Simulation summary

HfTiZn (No. 107) by r²SCAN => states at the Fermi level 0.82 per eV per atom
Nb2V2C3 (C2/m) by r²SCAN => states at the Fermi level 0.50 per eV per atom
CoPt2Te6 (No. 12) by r²SCAN+rVV10 => states at the Fermi level 0.33 per eV per atom
ZrSn2 (No. 70) by r²SCAN => states at the Fermi level 0.34 per eV per atom
Ca2Ni15Al2 (No. 166) by r²SCAN => states at the Fermi level 0.84 per eV per atom
Zr2SiAsS2 (No. 115) by r²SCAN => states at the Fermi level 0.31 per eV per atom
Ba21Al40 (No. 157) by r²SCAN => states at the Fermi level 0.39 per eV per atom
Ba2Pt3CuSb4 (P-4m2) by r²SCAN => states at the Fermi level 0.48 per eV per atom
PdPt9Ga2 (No. 123) by r²SCAN => states at the Fermi level 0.90 per eV per atom
Ta2WCr (No. 123) by r²SCAN => states at the Fermi level 0.78 per eV per atom
Zr2Cu2SnSiAs2 (P-4m2) by r²SCAN => states at the Fermi level 0.14 per eV per atom
SrLaAuSi3 (Fmmm) by r²SCAN => states at the Fermi level 0.43 per eV per atom